According to r²SCAN, the (100) facet of UPd2Ge2 (I4/mmm) (4.1 Å film) (remark: not the ground state) has a net magnetic moment of 0.6 μB per atom.